Computed values

fluorite-type Sn2Pt [No. 225], r2SCAN-relaxed structure by PBEsol + Boltzmann transport with a constant mean free path (remark: not checked against measurements) → [ρ(B) − ρ(0)]/ρ(0) (orbital, B ⊥ J, mean of three axes, Bλ = 100 T nm) 0.99 %, [ρ(B) − ρ(0)]/ρ(0) (orbital, B ⊥ J, mean of three axes, Bλ = 1000 T nm) 32 %, ordinary (orbital) longitudinal magnetoresistance averaged over three axes at a field–mean-free-path product of 100 T nm 0.47 %, ordinary (orbital) longitudinal magnetoresistance averaged over three axes at a field–mean-free-path product of 1000 T nm 7.8 %
amorphous In-Ga-Zn-O (In:Ga:Zn = 2:1:2), O atom (neighbours Ga at 1.84 Å (which has 5 O), Zn at 1.91 Å (4 O), In at 2.13 Å (5 O); 2.62 Å from the defect) at interstitial H (charge -1; as H on metal; nearest metals Zn at 1.8 Å, In at 1.9 Å, Zn at 2.4 Å, In at 3.3 Å and Zn at 3.4 Å) by r2SCAN meta-GGA (remark: not checked against measurements; a learned potential made the glass; usually not the lowest form at this charge; without the cell's charged background, about 0.2 eV higher per unit of positive charge; with the core hole its sign may differ) → O 1s binding energy shift in the initial-state approximation, relative to the O mean in the pristine film -0.70 eV, initial-state chemical shift of the O 1s XPS binding energy from the same atom's defect-free value -0.61 eV
Ir(O)H + O channel of gas-phase IrO2H dissociation by B2GP-PLYP-D3(BJ)//ωB97X-D3(BJ) (remark: not checked against measurements) → dissociation energy at 0 K 6.25 eV
hydroxylated α-cristobalite SiO2(101) with 4.9 single silanols per nm², reaction O-Zr(NMe2)3* → O-ZrH(NMe2)2* + MeN=CH2 (β-hydride elimination; following O-H* + Zr(NMe2)4 → O-Zr(NMe2)3* + HNMe2; the grafted Zr is bonded to one O and one OH of the surface), surface cell area 1.63 nm² by transition-state theory on rev-vdW-DF2//r²SCAN+rVV10 (remark: not checked against measurements; the products lie above the transition state) → log10(k/s⁻¹) at 100 °C -7.8, log10(k/s⁻¹) at 200 °C -3.6, log10(k/s⁻¹) at 300 °C -0.8, log10(k/s⁻¹) at 400 °C 1.1
oxygen vacancy with incorporated nitrogen near the interface between amorphous Al2O3 and the amorphous In3GaZn2O8 beneath it, in the amorphous In3GaZn2O8, 0.6 Å away from interface 2 by HSE06 hybrid DFT (remark: one site in one model) → M_tot (spin) for charge state -1 0.00 μB, distance from the N atom to its nearest bonded neighbor, Al, in the -1 charge state 1.797 Å, atomic charge of N in the intrinsic atomic orbital basis, charge state -1 -1.04 e
amorphous Al2O3 film surface with an areal OH density of 7.2/nm², tetrakis(dimethylamido)molybdenum adsorbed on a full inhibitor layer of (dimethylamino)trimethylsilane (bound by SiMe3(NMe2) + H* → SiC3H9* + C2H7N; 2.7 per nm²), 1.11 nm² surface unit cell by transition-state theory on optB88-vdW//r²SCAN+rVV10 (remark: not checked against measurements; one patch of a glass that a learned potential made; the slab has a lower form; with estimated vibrations) → log10 of the molecular desorption rate constant in s⁻¹ at 150 °C 8.7, log10 of the molecular desorption rate constant in s⁻¹ at 250 °C 10.6, log10 of the molecular desorption rate constant in s⁻¹ at 350 °C 11.9
atomic S on the hydroxylated (-111) face of monoclinic ZrO2, 4.5 bridging OH per nm², adsorbate density 0.75 nm^-2 by r²SCAN+rVV10 → shortest bond from adsorbate S to surface O 1.74 Å, shortest H-bond distance r(H···S), surface O-H donor 2.41 Å
TiN(100) (clean surface), N atom (bonded to 2 N, and to Ti of the surface) of intact adsorbed benzotriazole, 0.86 nm⁻² coverage by PBEsol ΔSCF on r²SCAN+rVV10 geometries (remark: not checked against measurements) → core-level N 1s binding-energy shift (relative to N bonded to 2 N in gaseous benzotriazole, after adding the adsorbate-free surface's work function) -3.43 eV
the reaction CH3C(N)NC(CH)O* → CH3C(N)N* + CHCO* on Cu(111) by optB88-vdW//rev-vdW-DF2 (remark: the same calculation in rev-vdW-DF2 missed its lab check) → activation energy (Ea) relative to the adsorbed reactant state 1.00 eV
initially clean Ni(100) after adsorption of 16.7 N atoms per nm², reaction 1/2 N2(g) → N(surface), surface unit cell of 0.96 nm² by r²SCAN+rVV10 (remark: this method missed its lab check; a rebuilt layer, which a real surface needn't reach; its electronic state is in doubt) → average reaction energy from zero to this coverage -0.33 eV, incremental reaction energy, averaged from 12.5 per nm² up to this coverage 0.26 eV
pseudomorphic Ni on bare WC(0001), ending in W by r²SCAN+rVV10 (remark: this method missed its lab check on wetting) → incremental formation energy per atom of layer 1 vs. unstrained bulk metal (negative values indicate wetting) -0.15 eV, formation energy per atom of monolayer 2 relative to the unstrained bulk metal 0.41 eV, formation energy per atom of monolayer 3 relative to the unstrained bulk metal 0.61 eV, Δγ for the first monolayer, bulk-metal reference -0.33 J/m^2, energy released per atom on forming the first monolayer from free gas-phase atoms (positive if exothermic) 5.00 eV
amorphous In-Ga-Zn-O (In:Ga:Zn = 2:1:1), O atom (bonded to 1 In and 2 Ga; 2.73 Å from the defect) at interstitial H (charge +1; as a hydroxyl; nearest metals In at 2.6 Å, Ga at 2.6 Å, In at 2.6 Å, Ga at 2.6 Å and In at 2.9 Å) by HSE06 on r²SCAN geometries (remark: such values missed their lab check; a learned potential made the glass; includes a lasting rearrangement of the glass) → oxygen-17 quadrupolar coupling C_Q 5.44 MHz
interstitial Cu atom in hydrogenated amorphous silicon containing 10 at.% hydrogen, in charge state +1, EF = (E_VBM + E_CBM)/2, averaged over the most favourable site per cell by HSE06 on r²SCAN geometries (remark: not checked against measurements; a learned potential made the glass; the glass settled further in some cells) → solution energy relative to a free copper atom -3.00 eV
Al vacancy on Al-terminated fluorite PtAl2(111), unreconstructed, termination with the lowest surface energy by RPBE (remark: the same calculation in r2SCAN missed its lab check on pure metals' adatoms) → barrier height for migration 0.89 eV, total activation energy of diffusion (E_form + E_mig), stoichiometric crystal at 300 °C 1.74 eV
gas-phase dissociative ionization e⁻ + GeCl3(NEt2) → GeCl2(NEt2) + Cl⁺ + 2 e⁻ by PBE0-D3(BJ)//ωB97X-D3(BJ) (remark: not checked against measurements) → thermochemical threshold at 0 K 16.66 eV
TaN(100) (cubic, clean, distorted), C atom (bonded to N and 2 C) of intact adsorbed aniline, 0.65 nm⁻² coverage by r²SCAN ΔSCF on r²SCAN+rVV10 geometries (remark: its lab check passed, but had no case like this; the thin slab distorts; the surface is metastable, as it has a lower form; the slab is probably too thin, so it may be 0.4 eV off) → C 1s binding energy (referenced to the Fermi level, calibrated to one measured line) 285.68 eV
gaseous HOBr, name: hypobromous acid by ωB97M-V//ωB97X-D3(BJ) → cation relaxation energy (E_relaxed − E_neutral geometry) -0.16 eV, energy change on geometry relaxation after vertical electron attachment to the neutral (anion breaks into loosely associated fragments) -1.66 eV
H2SO4-promoted Si–O hydrolysis in water of Si(OSiH3)2(CH3)-OSiH3 (a cluster model of low-k organosilicate glass), explicit solvation by 3 extra waters, 1 molar etchant in preassociated form, associative channel by LC-ωPBE-D3(BJ)/SMD//B3LYP-D4 (remark: this method missed its lab check; the change with temperature is unreliable) → common logarithm of the transition-state theory (TST) rate per bond per second with 1 molar pre-associated etchant at 80 °C -1.0, common logarithm of the transition-state theory (TST) rate per bond per second with 1 molar pre-associated etchant at 160 °C -0.1
amorphous In-Ga-Zn-O (In:Ga:Zn = 3:1:2), 96 O atoms, quenched sample no. 1, free of defects by r2SCAN meta-GGA (remark: not checked against measurements; a learned potential made the glass) → average initial-state O 1s binding energy shift of the 3 atoms bonded to 3 In and 1 Ga, relative to the average over all O atoms -0.08 eV, average initial-state O 1s binding energy shift of the 21 atoms bonded to 3 In and 1 Zn, relative to the average over all O atoms 0.08 eV, average initial-state chemical shift in O 1s binding energy for the 6 sites that are 4-fold coordinated by indium, referenced to the mean over all oxygen sites 0.03 eV, average initial-state O 1s binding energy shift of the 3 atoms bonded to 1 In and 2 Ga, relative to the average over all O atoms 0.46 eV, mean initial-state O 1s BE shift from the all-site mean for the 8 sites with 1 In, 1 Ga and 1 Zn nearest neighbours -0.14 eV, mean initial-state O 1s BE shift from the all-site mean for the 7 sites with 1 In, 1 Ga and 2 Zn nearest neighbours 0.25 eV
HfF4(100) facet, reaction Hf* + 4 F* + CO(g) → Hf vacancy + HfF4(CO)(g) at a top Hf atom (originally bonded to 6 F), surface unit cell of 1.52 nm² by ωB97M-V//r²SCAN+rVV10 (remark: not checked against measurements) → net reaction energy per atom removed 3.37 eV
amorphous InGaZnO4 of low density (5.53 g/cm³), H atom (of a hydroxyl; nearest O at 0.968 and 2.38 Å; its O has Ga at 1.95 Å (which has 4 O), Zn at 2.07 Å (5 O), Zn at 2.36 Å (5 O)) at interstitial H (charge +1; as a hydroxyl; nearest metals Ga at 2.3 Å, Zn at 2.6 Å, Zn at 2.9 Å, Zn at 3.6 Å and Zn at 3.6 Å) by HSE06 on r²SCAN geometries (remark: such values missed their lab check, which had only other elements; a learned potential made the glass; includes a lasting rearrangement of the glass) → electric quadrupole coupling constant C_Q of the ²H nucleus 0.299 MHz, quadrupole asymmetry parameter η 0.03
gas-phase dissociation Ru(EtCp)Et(CO)2⁻ → RuEt(CO)2 + EtCp⁻ by ωB97M-V//ωB97X-D3(BJ) (remark: not checked against measurements) → E_diss at 0 K 2.19 eV
HfF4(100) facet, reaction HfH2* + 2 F* → Hf vacancy + HfH2F2(g) at a top Hf atom (originally bonded to 6 F), surface unit cell of 1.52 nm² by r²SCAN+rVV10 (remark: not checked against measurements) → energy to desorb the etch product 3.60 eV
gas-phase dissociative electron attachment e⁻ + ScMe3 → ScMe2 + CH3⁻ by r²SCAN-D4//ωB97X-D3(BJ) (remark: not checked against measurements) → thermochemical threshold at 0 K 2.80 eV
gas-phase dissociative electron attachment e⁻ + iPrCpH → C7H9⁻ (SMILES C[CH]C1=CC=CC1) + CH3, parent molecule: 1-isopropylcyclopentadiene by r²SCAN-D4//ωB97X-D3(BJ) (remark: not checked against measurements) → thermochemical threshold at 0 K 2.02 eV
tetragonal (P42/nmc) HfO2 with Be on 9.38% of the cation sites and compensating vacancies on 4.69% of the O sites, stress-free, one quasi-random Hf29Be3O61 cell by r2SCAN meta-GGA (remark: the same calculation in r2SCAN+rVV10 missed its lab check; the tetragonal cell is distorted, and is tetragonal only on average) → mean static dielectric constant at fixed strain 29.5, smallest principal static relative permittivity, strain-clamped 19.7, median principal value of the static relative permittivity tensor, constant strain 24.4, largest principal static εr at constant strain 44.5
TiBr2 on (131)-oriented C54 TiSi2 with a mixed Si/Ti terminating layer (crystal axes chosen so that a < b < c) by rev-vdW-DF2 → Bader net charge Q_ads 0.05 e, ΔΦ (after minus before adsorption) at one adsorbate per 1.11 nm² 0.11 eV, maximum harmonic vibrational wavenumber of the adsorbate 286 cm^-1
beta-Ga2O3 [C2/m], Tc on Ga's site, on the Ga site with 4 O neighbours at a mean 1.84 Å, net spin 1 μB at charge +3 and 2 μB at charge +2, in a metastable form at charge +2 by HSE06 hybrid DFT (remark: such barriers missed their lab check, and real ones can be far lower) → Marcus-theory energy barrier to electron capture, initial charge +3 0.98 eV
monoclinic HfO2 [P21/c], Pd on Hf's site, net spin 1 μB at charge +1 and 0 μB at charge 0 by HSE06 + one-dimensional multiphonon theory (remark: the host also self-traps holes; from an extrapolated curve; such values missed their lab check badly, and real capture can be far faster) → hole capture cross section by direct multiphonon emission at room temperature for the defect in charge state 0 1.3e-15 cm², hole capture cross section by direct multiphonon emission at 150 K for the defect in charge state 0 1.1e-15 cm², hole capture cross section by direct multiphonon emission at 450 K for the defect in charge state 0 1.4e-15 cm², Cp (300 K, direct multiphonon capture, defect charge q = 0 before capture) 8.3e-09 cm³/s, activation energy of the hole capture cross section near 300 K for charge state 0 0.01 eV
gaseous Cu(OAc)⁺, doublet, cation of: (acetato)copper by ωB97X-D3(BJ) → central atom–ligand distance d(Cu–O) 1.916 Å, O–Cu–O angle 67 deg
gas-phase dissociative ionization e⁻ + SiMe2F → SiMeF⁺ + CH3 + 2 e⁻ by ωB97M-V//ωB97X-D3(BJ) (remark: not checked against measurements) → thermochemical threshold at 0 K 11.01 eV
the aqueous cleavage of the Si-O bond of Si(OH)-O at a bridgehead of the cage Si(OSiH2O)3SiH (a cluster model of SiO2) by HF, 3 further explicit waters, etchant at 1 mol/L, associative path by ωB97M-V/SMD//B3LYP-D4 (remark: this method missed its lab check) → ΔE_elec of the reactant complex vs. separated reactants -32.6 kJ mol⁻¹, E_elec rel. to isolated reactants (TS1, Si-F formation/H transfer) -7.8 kJ mol⁻¹, Eel(adduct intermediate) − Eel(separated reactants) -25.7 kJ mol⁻¹, electronic energy of TS2 (Si-O bond cleavage and H transfer) relative to the separated reactants -18.0 kJ mol⁻¹, product complex (PC) electronic energy relative to infinitely separated reactants -56.9 kJ mol⁻¹